Simulation summary

When gaseous Ni(EtCp)2 (name: bis(ethylcyclopentadienyl)nickel) is calculated with ωB97M-V//ωB97X-D3(BJ), the ΔE_relax (cation, neutral geometry → cation geometry) is -0.40 eV and the energy of the rearranged anion minimum relative to the vertically formed anion is -0.47 eV.

We ran a collision-limit estimate on CCSD(T)//PBE0-D3(BJ) on the gas-phase reaction [Cd(OH)2]2 → 2 Cd(OH)2 (remark: not checked against measurements; a structure keeps a stray imaginary mode) and found that its log10 of an upper bound on the high-pressure rate constant in s⁻¹ at 200 °C is 1.7, its log10 of an upper bound on the high-pressure rate constant in s⁻¹ at 300 °C is 4.5 and its log10 of an upper bound on the high-pressure rate constant in s⁻¹ at 400 °C is 6.5.

We ran DFT-r2SCAN on Ca–Si vacancy pair in CaSi [Cmcm, no. 63] (remark: this method missed its lab check on diffusion in compounds; a lower path may exist; uses lower magnetic states in which it wasn't relaxed) and found that its Em (∥ a) is 2.54 eV, its activation energy for diffusion along a (formation + migration), stoichiometric crystal at 300 °C is 4.68 eV, its b-axis migration barrier is 2.54 eV and its activation energy for diffusion along b (formation + migration), stoichiometric crystal at 300 °C is 4.68 eV.

We ran DFT-HSE06 on Pt on Ga's site in beta-Ga2O3 [C2/m] (on the Ga site with 6 O neighbours at a mean 2.00 Å, net spin 0 μB at charge +1 and 1 μB at charge 0) and found that its configuration coordinate displacement ΔQ for the +1/0 transition is 2.27 amu^½ Å and its maximum atomic displacement between charge states +1 and 0 is 0.28 Å.